Compound  Space group  System  Theory  Lowest zone-center optical phonon frequency (negative if imaginary) [cm^-1]  Average high-frequency dielectric constant  Zero-frequency electronic refractive index (directional average)
MgZnO2  R-3m  -1.5% uniaxial strain along [11-20]  DFT (r2SCAN)  110.5  3.749  1.936